DFT results

- gas-phase reaction Zr(OMe)3(OiPr) → ZrH(OMe)3 + Me2CO: transition-state theory on CCSD(T)//ωB97M-V (remark: not checked against measurements; the saddle lies below the separated products) log10 of the high-pressure rate constant in s⁻¹ (200 °C) -8.5, log10 of the high-pressure rate constant in s⁻¹ (300 °C) -4.7, log10 of the high-pressure rate constant in s⁻¹ (400 °C) -2.0
- the gas-phase reaction SiH3(OEt) → SiH3(OH) + C2H4: transition-state theory on CCSD(T)//PBE0-D3(BJ) (remark: not checked against measurements) log10 of the high-pressure rate constant in s⁻¹ (200 °C) -16.0, log10 of the high-pressure rate constant in s⁻¹ (300 °C) -10.8, log10 of the high-pressure rate constant in s⁻¹ (400 °C) -7.1
- gas-phase reaction TaH(OEt)4 → Ta(OEt)3 + EtOH: transition-state theory on ωB97M(2)//PBE0-D3(BJ) (remark: not checked against measurements; the saddle lies below the separated products) log10 of the high-pressure rate constant in s⁻¹ (200 °C) -12.3, log10 of the high-pressure rate constant in s⁻¹ (300 °C) -7.8, log10 of the high-pressure rate constant in s⁻¹ (400 °C) -4.6
- gas-phase reaction P(vinyl)3 → PH(vinyl)2 + C2H2: transition-state theory on PBE0-D3(BJ) (remark: not checked against measurements) log10 of the high-pressure rate constant in s⁻¹ (200 °C) -18.0, log10 of the high-pressure rate constant in s⁻¹ (300 °C) -12.5, log10 of the high-pressure rate constant in s⁻¹ (400 °C) -8.7
- the gas-phase reaction La(NMe2)3 → LaH(NMe2)2 + MeN=CH2: transition-state theory on PBE0-D3(BJ) (remark: not checked against measurements; the saddle lies below the separated products) log10 of the high-pressure rate constant in s⁻¹ (200 °C) -2.7, log10 of the high-pressure rate constant in s⁻¹ (300 °C) 1.2, log10 of the high-pressure rate constant in s⁻¹ (400 °C) 3.9
- the gas-phase reaction Al(iPr)Cl2 → AlHCl2 + propene: transition-state theory on ωB97M-V//PBE0-D3(BJ) (remark: not checked against measurements) log10 of the high-pressure rate constant in s⁻¹ (200 °C) -4.1, log10 of the high-pressure rate constant in s⁻¹ (300 °C) -1.2, log10 of the high-pressure rate constant in s⁻¹ (400 °C) 0.9
- gas-phase reaction ZrCp(OiPr)3 → ZrCp(OH)(OiPr)2 + propene: transition-state theory on ωB97M(2)//PBE0-D3(BJ) (remark: not checked against measurements) log10 of the high-pressure rate constant in s⁻¹ (200 °C) -16.3, log10 of the high-pressure rate constant in s⁻¹ (300 °C) -11.1, log10 of the high-pressure rate constant in s⁻¹ (400 °C) -7.5
- gas-phase reaction InCl2(OMe) → InHCl2 + HCHO: transition-state theory on ωB97M-V//PBE0-D3(BJ) (remark: not checked against measurements) log10 of the high-pressure rate constant in s⁻¹ (200 °C) -2.7, log10 of the high-pressure rate constant in s⁻¹ (300 °C) 0.0, log10 of the high-pressure rate constant in s⁻¹ (400 °C) 2.0
- gas-phase reaction ZnH(NMe2) → Zn + HNMe2: transition-state theory on CCSD(T)//PBE0-D3(BJ) (remark: not checked against measurements) log10 of the high-pressure rate constant in s⁻¹ (200 °C) -12.0, log10 of the high-pressure rate constant in s⁻¹ (300 °C) -7.6, log10 of the high-pressure rate constant in s⁻¹ (400 °C) -4.4
- gas-phase reaction SiEtCl3 → SiHCl3 + C2H4: transition-state theory on ωB97M(2)//PBE0-D3(BJ) (remark: not checked against measurements) log10 of the high-pressure rate constant in s⁻¹ (200 °C) -27.3, log10 of the high-pressure rate constant in s⁻¹ (300 °C) -20.3, log10 of the high-pressure rate constant in s⁻¹ (400 °C) -15.4
- gas-phase reaction BH2Ph → BH + C6H6: transition-state theory on PBE0-D3(BJ) (remark: not checked against measurements) log10 of the high-pressure rate constant in s⁻¹ (200 °C) -31.1, log10 of the high-pressure rate constant in s⁻¹ (300 °C) -23.2, log10 of the high-pressure rate constant in s⁻¹ (400 °C) -17.6
- gas-phase reaction BMe2(NHEt) → BMe2(NH2) + C2H4: transition-state theory on CCSD(T)//PBE0-D3(BJ) (remark: not checked against measurements) log10 of the high-pressure rate constant in s⁻¹ (200 °C) -26.2, log10 of the high-pressure rate constant in s⁻¹ (300 °C) -19.3, log10 of the high-pressure rate constant in s⁻¹ (400 °C) -14.4
- gas-phase reaction GeCl3(NHiPr) → GeCl3(NH2) + propene: transition-state theory on ωB97M(2)//PBE0-D3(BJ) (remark: not checked against measurements) log10 of the high-pressure rate constant in s⁻¹ (200 °C) -18.6, log10 of the high-pressure rate constant in s⁻¹ (300 °C) -13.0, log10 of the high-pressure rate constant in s⁻¹ (400 °C) -9.0
- gas-phase reaction MoEt6 → MoHEt5 + C2H4: transition-state theory on PBE0-D3(BJ) (remark: not checked against measurements) log10 of the high-pressure rate constant in s⁻¹ (200 °C) 3.1, log10 of the high-pressure rate constant in s⁻¹ (300 °C) 5.0, log10 of the high-pressure rate constant in s⁻¹ (400 °C) 6.4
- gas-phase reaction W(NtBu)2H(NMe2) → W(NtBu)2 + HNMe2: transition-state theory on PBE0-D3(BJ) (remark: not checked against measurements; the saddle lies below the separated products) log10 of the high-pressure rate constant in s⁻¹ (200 °C) -18.0, log10 of the high-pressure rate constant in s⁻¹ (300 °C) -11.6, log10 of the high-pressure rate constant in s⁻¹ (400 °C) -7.2
- gas-phase reaction Ta(OMe)5 → TaH(OMe)4 + HCHO: transition-state theory on r2SCAN-D4//PBE0-D3(BJ) (remark: not checked against measurements; the saddle lies below the separated products) log10 of the high-pressure rate constant in s⁻¹ (200 °C) -9.4, log10 of the high-pressure rate constant in s⁻¹ (300 °C) -5.4, log10 of the high-pressure rate constant in s⁻¹ (400 °C) -2.6